Calculated properties

Q: What does r2SCAN, of the electrons alone, at long wavelengths give for orthorhombic La2MgO4 (space group Cmce)?
A: The refractive index is 2.111 and the birefringence is 0.112.

Task: estimate the r2SCAN, of the electrons alone, at long wavelengths result for orthorhombic Ca5Zr3F22 (space group P21212).
Answer: refractive index 1.571 and birefringence 0.032

Q: What does r2SCAN, of the electrons alone, at long wavelengths give for monoclinic CsNbWO6 (space group Cc)?
A: The refractive index is 2.157 and the birefringence is 0.070.

Task: estimate the r2SCAN, of the electrons alone, at long wavelengths result for tetragonal TlBF4 (space group I41/amd).
Answer: refractive index 1.478 and birefringence 0.036

Task: estimate the r2SCAN, of the electrons alone result for orthorhombic AgMgCl3 (space group Cmcm).
Answer: refractive index 1.863 and birefringence 0.022

Task: estimate the r2SCAN, of the electrons alone, at long wavelengths result for rhombohedral ZrVO3(PO4) (space group R-3).
Answer: refractive index 1.850 and birefringence 0.001

Task: estimate the r2SCAN, of the electrons alone, at long wavelengths result for monoclinic K2Na3(CN2)2(N3) (space group C2/m).
Answer: refractive index 1.646 and birefringence 0.155

Q: What does r2SCAN, of the electrons alone, at long wavelengths give for SrAlF5 (space group I4/m)?
A: The refractive index is 1.439 and the birefringence is 0.009.

Task: estimate the r2SCAN, of the electrons alone, at long wavelengths result for triclinic NaTe2O6 (space group P1).
Answer: refractive index 1.875 and birefringence 0.442

Task: estimate the r2SCAN, of the electrons alone, at long wavelengths result for tetragonal NaMgPO4 (space group I-4).
Answer: refractive index 1.487 and birefringence 0.012

When SnO2 (cassiterite, P42/mnm) is measured, the size of the birefringence is 0.096 (at 589 nm, mean value, natural mineral). When SnO2 (rutile, P42/mnm) is measured, the refractive index is 2 (approximate).
Task: estimate the LDA, of the electrons alone result for monoclinic SnO2 (space group P2/m).
Answer: refractive index 2.065 and birefringence 0.222

Q: What does r2SCAN, of the electrons alone, at long wavelengths give for monoclinic CuScSeS (space group C2/m)?
A: The refractive index is 3.090 and the birefringence is 0.107.